DFT results

1. vacant O site near the interface of SiO₂ on 4H-SiC (0001) and (000-1), 5.3 Å inside the a-SiO₂ layer, measured from interface 2 with the C-face (0001̄) of 4H-SiC, site bonded to 2 Si atoms: HSE06 (remark: one site in one model; one charge is only metastable; this method missed its lab check) thermodynamic charge-state transition energy (+1/0) measured from the valence band top of 4H-SiC -0.17 eV, +1/0 transition level below the CBM of 4H-SiC 3.31 eV, ε(+1/0) − E_VBM, a-SiO₂ 1.98 eV, trap level (+1/0) below E_C of a-SiO₂ 5.49 eV